First-principles data

crystal & space group & system & functional & mean distance from Pd to its 13 nearest neighbours [Å] \\
\hline
PdNiCo2Si4 & #1 & periodic 2/2 multilayer & DFT (r2SCAN) & 2.626 \\